First-principles data

Compound & Space group & Functional & Modulus of elasticity in shear [GPa] & Young modulus [GPa] \\
\hline
Cu$_2$InO$_4$ & I4$_1$/a & r2SCAN+U+rVV10 & 72 & 192 \\
F$_2$La$_5$O$_4$Se$_2$ & R$\bar{3}$m & DFT (r2SCAN) & 48 & 123 \\
La$_4$O$_5$Te & P$\bar{3}$m1 & DFT (r2SCAN) & 42 & 112 \\
L12 NbRu$_3$ & - & DFT (r2SCAN) & 134 & 349 \\